DFT (PBE) run on α-alane (AlH₃), +2% [0001] uniaxial strain finished: electron effective mass = 0.30 m₀
DFT (PBEsol) run on tetragonal Cs₂K₃AgO₂Te in P4̄m2, no. 115 finished: frequency of the lowest Γ-point optical mode (negative values denote imaginary frequencies) = 21.42 cm^-1
DFT (PBE) run on orthorhombic ordered Ge₀.₂₅Sn₀.₇₅O₂ in Cmmm, no. 65 finished: mass per unit volume = 6.491 g/cc, average nearest-neighbor distance = 1.996 Å, a = 6.695 Å, unit-cell edge length b = 6.725 Å, unit-cell edge length c = 6.328 Å, average Sn-site bond length (6 nearest neighbors) = 2.085 Å
DFT (PBE) run on orthorhombic CoCuAl₂ in Cmme, no. 67, +3% isotropic strain within the (001) plane finished: cell volume per atom = 13.1 Å³/atom
vdW-DF-cx run on wurtzite GaN in P63mc finished: frequency of the lowest Γ-point optical mode (negative values denote imaginary frequencies) = 142.3 cm^-1
DFT (PBEsol) run on In₂GaSc₃S₉, free-standing 2D crystal finished: a = 6.395 Å, average Sc-site bond length (6 nearest neighbors) = 2.587 Å
r2SCAN meta-GGA run on cubic SrHg in Pm3̄m, no. 221 finished: a = 3.975 Å, mass per unit volume = 7.622 g/cc, average nearest-neighbor distance = 3.442 Å; vs observed: a = 3.93 Å (CsCl type)
DFT (PBEsol) run on tetragonal YSc₂BN₄ in I4̄m2, no. 119 finished: mass per unit volume = 4.538 g/cc, average nearest-neighbor distance = 1.904 Å, a = 4.644 Å, unit-cell edge length c = 8.336 Å, average B-site bond length (6 nearest neighbors) = 2.074 Å
PET-OMat-S+D3(BJ) (machine-learned potential) run on triclinic CHfSiO₆ in P1, no. 1, +2% isotropic strain within the (100) plane finished: strain energy per atom = 7.080 meV atom⁻¹, mean in-plane stress σ_∥ (positive = tensile) = 4.552 GPa
PET-MAD-S 1.6 (machine-learned potential) run on tetragonal K₂PbSnH₆ in P4/mmm, no. 123 finished: bulk modulus K = 26 GPa
r2SCAN meta-GGA run on hexagonal ordered Mg₀.₅Zn₀.₅O in P6̄m2, no. 187, -0.8% [0001] uniaxial strain finished: strain energy per atom = 0.462 meV atom⁻¹, uniaxial stress (+ tensile, − compressive) = -1.467 GPa
DFT (PBEsol) run on trigonal ordered PbGe₀.₅Sn₀.₅ in P3m1, no. 156 (remark: without LO-TO splitting) finished: ω_max(Γ) = 202 cm^-1